Calculated properties

With r²SCAN+rVV10, we obtain for GeAsTe [Pnna] (temperature: 300) a lattice thermal conductivity in its best direction at 300 K by the Boltzmann equation in r2SCAN of 3.33 W/(m K), a mean lattice thermal conductivity with one isotope of each element at 300 K by the Boltzmann equation in r2SCAN of 2.44 W/(m K), a share of the heat-carrying phonons' scattering that is by four-phonon collisions at 300 K by the Boltzmann equation in r2SCAN of 9.1 %, a free path beyond which half of the heat is carried at 300 K by the Boltzmann equation in r2SCAN of 41.9 nm, a lattice thermal conductivity along a at 300 K by the Boltzmann equation in r2SCAN of 3.33 W/(m K) and a lattice thermal conductivity along b at 300 K by the Boltzmann equation in r2SCAN of 3.23 W/(m K).
Calculations on CaGeSe₂ [Pm, No. 6] with r²SCAN+rVV10 yield a lattice thermal conductivity in its best direction at 300 K by the Boltzmann equation in r2SCAN of 5.63 W/(m K).
With r²SCAN+rVV10, we obtain for IrGeAs [Pmn21] (temperature: 300) a lattice thermal conductivity in its best direction at 300 K by the Boltzmann equation in r2SCAN of 24.05 W/(m K), a mean lattice thermal conductivity with one isotope of each element at 300 K by the Boltzmann equation in r2SCAN of 22.46 W/(m K), a share of the heat-carrying phonons' scattering that is by four-phonon collisions at 300 K by the Boltzmann equation in r2SCAN of 2.9 %, a free path beyond which half of the heat is carried at 300 K by the Boltzmann equation in r2SCAN of 82.8 nm, a lattice thermal conductivity along a at 300 K by the Boltzmann equation in r2SCAN of 20.98 W/(m K) and a lattice thermal conductivity along b at 300 K by the Boltzmann equation in r2SCAN of 20.56 W/(m K).
Calculations on FeRuP8 [C2] (temperature: 300) with r²SCAN yield a lattice thermal conductivity in its best direction at 300 K by the Boltzmann equation in r2SCAN of 33.53 W/(m K), a mean lattice thermal conductivity with one isotope of each element at 300 K by the Boltzmann equation in r2SCAN of 28.97 W/(m K), a share of the heat-carrying phonons' scattering that is by four-phonon collisions at 300 K by the Boltzmann equation in r2SCAN of 2.4 %, a free path beyond which half of the heat is carried at 300 K by the Boltzmann equation in r2SCAN of 85.2 nm, a lattice thermal conductivity along a at 300 K by the Boltzmann equation in r2SCAN of 33.53 W/(m K) and a lattice thermal conductivity along b at 300 K by the Boltzmann equation in r2SCAN of 28.39 W/(m K).
With r²SCAN, we obtain for ZnGaPS [R3m] (temperature: 300, grain: 20) a lattice thermal conductivity in its best direction at 300 K by the Boltzmann equation in r2SCAN of 32.49 W/(m K), a mean lattice thermal conductivity with one isotope of each element at 300 K by the Boltzmann equation in r2SCAN of 32.08 W/(m K), a share of the heat-carrying phonons' scattering that is by four-phonon collisions at 300 K by the Boltzmann equation in r2SCAN of 10.3 %, a free path beyond which half of the heat is carried at 300 K by the Boltzmann equation in r2SCAN of 394.5 nm, a lattice thermal conductivity along a at 300 K by the Boltzmann equation in r2SCAN of 29.70 W/(m K) and a lattice thermal conductivity along b at 300 K by the Boltzmann equation in r2SCAN of 29.70 W/(m K).
With r²SCAN, we obtain for CsRbHf₆O₁₃ [Cm, No. 8] (temperature: 300) a lattice thermal conductivity in its best direction at 300 K by the Boltzmann equation in r2SCAN of 6.06 W/(m K), a mean lattice thermal conductivity with one isotope of each element at 300 K by the Boltzmann equation in r2SCAN of 4.11 W/(m K), a share of the heat-carrying phonons' scattering that is by four-phonon collisions at 300 K by the Boltzmann equation in r2SCAN of 6.1 %, a free path beyond which half of the heat is carried at 300 K by the Boltzmann equation in r2SCAN of 30.3 nm, a lattice thermal conductivity along a at 300 K by the Boltzmann equation in r2SCAN of 2.37 W/(m K) and a lattice thermal conductivity along b at 300 K by the Boltzmann equation in r2SCAN of 6.06 W/(m K).
With r²SCAN+rVV10, we obtain for ordered KNaSnSbI₀.₅Br₀.₅ [R3m, No. 160] (temperature: 300) a lattice thermal conductivity in its best direction at 300 K by the Boltzmann equation in r2SCAN of 1.20 W/(m K), a mean lattice thermal conductivity with one isotope of each element at 300 K by the Boltzmann equation in r2SCAN of 1.02 W/(m K), a share of the heat-carrying phonons' scattering that is by four-phonon collisions at 300 K by the Boltzmann equation in r2SCAN of 17.4 %, a free path beyond which half of the heat is carried at 300 K by the Boltzmann equation in r2SCAN of 10.9 nm, a lattice thermal conductivity along a at 300 K by the Boltzmann equation in r2SCAN of 1.20 W/(m K) and a lattice thermal conductivity along b at 300 K by the Boltzmann equation in r2SCAN of 1.20 W/(m K).
With r²SCAN+rVV10, we obtain for MgAlAsSe [Pmn21] (temperature: 300) a lattice thermal conductivity in its best direction at 300 K by the Boltzmann equation in r2SCAN of 27.18 W/(m K), a mean lattice thermal conductivity with one isotope of each element at 300 K by the Boltzmann equation in r2SCAN of 23.40 W/(m K), a share of the heat-carrying phonons' scattering that is by four-phonon collisions at 300 K by the Boltzmann equation in r2SCAN of 12.4 %, a free path beyond which half of the heat is carried at 300 K by the Boltzmann equation in r2SCAN of 134.1 nm, a lattice thermal conductivity along a at 300 K by the Boltzmann equation in r2SCAN of 27.18 W/(m K) and a lattice thermal conductivity along b at 300 K by the Boltzmann equation in r2SCAN of 17.81 W/(m K).